Calculated properties

Compound & System & Functional & Remark & Result \\
\hline
the gas-phase reaction ZnMeEt → ZnEt + Me & - & r2SCAN-D4//PBE0-D3(BJ) & the same calculation in ωB97M-V missed its lab check & bond-breaking enthalpy at 298 K 280.9 kJ mol⁻¹ \\
gas-phase reaction Pt(CO)3(CNMe) → Pt(CO)2(CNMe) + CO & CNMe: methyl isocyanide & CCSD(T)//PBE0-D3(BJ) & not checked against measurements & bond-breaking enthalpy at 298 K 44.5 kJ mol⁻¹ \\
gas-phase reaction PH2F → PH2 + F & - & PBE0-D3(BJ) & - & bond-breaking enthalpy at 298 K 447.6 kJ mol⁻¹; entropy of reaction at 298 K and 1 bar 128 J/(mol K) \\
gas-phase reaction SiF2(OH)2 → SiF(OH)2 + F & - & PBE0-D3(BJ) & - & bond-breaking enthalpy at 298 K 656.8 kJ mol⁻¹; entropy of reaction at 298 K and 1 bar 145 J/(mol K) \\
gas-phase reaction BiH2(NHMe) → BiH2 + NHMe & - & ωB97M-V//PBE0-D3(BJ) & not checked against measurements & bond-breaking enthalpy at 298 K 184.4 kJ mol⁻¹; reaction Gibbs free energy at 298 K and 1 bar 136 kJ mol⁻¹; reaction Gibbs free energy at 500 K and 1 bar 103 kJ mol⁻¹; reaction Gibbs free energy at 700 K and 1 bar 71 kJ mol⁻¹ \\
gas-phase reaction BMe2(SiH3) → BMe(SiH3) + Me & - & PBE0-D3(BJ) & not checked against measurements & bond-breaking enthalpy at 298 K 408.3 kJ mol⁻¹; entropy of reaction at 298 K and 1 bar 152 J/(mol K) \\
the gas-phase reaction GeMe3(OEt) → GeMe2(OEt) + Me & - & PBE0-D3(BJ) & - & bond-breaking enthalpy at 298 K 325.5 kJ mol⁻¹; entropy of reaction at 298 K and 1 bar 168 J/(mol K) \\
gas-phase reaction TaF(OH)4 → TaF(OH)3 + OH & - & CCSD(T)//PBE0-D3(BJ) & not checked against measurements & bond-breaking enthalpy at 298 K 489.5 kJ mol⁻¹ \\
the gas-phase reaction Bi(tBu)3 → Bi(tBu)2 + tBu & - & ωB97M-V//PBE0-D3(BJ) & not checked against measurements & bond-breaking enthalpy at 298 K 166.7 kJ mol⁻¹; reaction Gibbs free energy at 298 K and 1 bar 101 kJ mol⁻¹; reaction Gibbs free energy at 500 K and 1 bar 57 kJ mol⁻¹; reaction Gibbs free energy at 700 K and 1 bar 13 kJ mol⁻¹ \\
gas-phase reaction SeMe(NHMe) → SeMe + NHMe & - & r2SCAN-D4//PBE0-D3(BJ) & not checked against measurements & bond-breaking enthalpy at 298 K 201.2 kJ mol⁻¹ \\
gas-phase reaction AsH2Br → AsH2 + Br & - & PBE0-D3(BJ) & - & bond-breaking enthalpy at 298 K 258.3 kJ mol⁻¹; entropy of reaction at 298 K and 1 bar 120 J/(mol K) \\
gas-phase reaction SnCl(OH)3 → SnCl(OH)2 + OH & - & r2SCAN-D4//PBE0-D3(BJ) & not checked against measurements & bond-breaking enthalpy at 298 K 344.2 kJ mol⁻¹ \\